scandium(III) selenide, sheet, two layers, parallel, Se over a deeper Se by HSE06+D3 → calculated band gap 2.3 eV
cubic calcium metagermanate perovskite by DD-r2SCANH → calculated band gap 4.1 eV
tetragonal ZrSnO4 in #113, 2 + 2 superlattice by r2SCAN0 → calculated band gap 5.7 eV
monoclinic ZrTiGaC in #6, 2 + 2 superlattice by hybrid DFT (HSE06) → calculated band gap 0.0 eV
hexagonal Zr6SnPb in #187, 1 + 1 superlattice by DFT (PBEsol) → calculated band gap 0.0 eV
Fe2Pt2NiAuCu2 in P-4m2, 2 + 2 superlattice by DFT (LDA) → calculated band gap 0.0 eV
Ba2LiCuAs2 in Amm2, 2 + 2 superlattice by hybrid DFT (HSE06) → calculated band gap 0.8 eV
trigonal ordered Ta0.5Nb0.5S2 in #164, 2 + 2 superlattice by HSE06+D3(BJ) → calculated band gap 0.0 eV
monoclinic Al2SeSBrCl in #6, 1 + 1 superlattice by GW (G₀W₀@HSE06) → calculated band gap 4.7 eV
hexagonal SnPbTe2 in #187, 2 + 2 superlattice by hybrid DFT (HSE06) → calculated band gap 0.0 eV
Mg4Y6AlZn in P2/c, 2 + 2 superlattice by DFT (PBEsol) → calculated band gap 0.0 eV
Li2TaNbFe2Sn2 in P-4m2, 1 + 1 superlattice by DFT (r2SCAN) → calculated band gap 0.9 eV
orthorhombic TiCoB3 in #63 by vdW-DF2 → calculated band gap 0.0 eV
tetragonal tin disulfide in #122 by TPSSh → calculated band gap 2.9 eV [expt.: SnS2 (P-3m1): band gap = 2.31 eV]
orthorhombic TaNi2Pd in #59 by MS-PBEl → calculated band gap 0.0 eV
LiYbAg2SbP in P3m1, 1 + 1 superlattice by DFT (r2SCAN) (remark: doubtful) → calculated band gap 0.0 eV
PbZrO3 in Amm2 by HSE06@PBE → calculated band gap 3.7 eV
monoclinic ordered In2Te0.5S0.5 in #12, 2 + 2 superlattice by hybrid DFT (HSE06) → calculated band gap 0.0 eV
orthorhombic Ba2AgAuIn in #59, 2 + 2 superlattice by DFT (r2SCAN) → calculated band gap 0.0 eV
fluorite-type platinum dialuminide by hybrid DFT (HSE06) → calculated band gap 0.0 eV [expt.: band gap = 0 eV (a metal, no gap)]
orthorhombic La4Au3Ga in #25 by mBEEF → calculated band gap 0.0 eV
orthorhombic ordered MgSe0.5S0.5 in #29, 2 + 2 superlattice by B1WC → calculated band gap 3.9 eV
tetragonal Ca2LiCdGa6 in #115, 1 + 1 superlattice by hybrid DFT (HSE06) → calculated band gap 0.0 eV
boron monoselenide, sheet, two layers, turned 180°, Se over B by N12-SX → calculated band gap 3.3 eV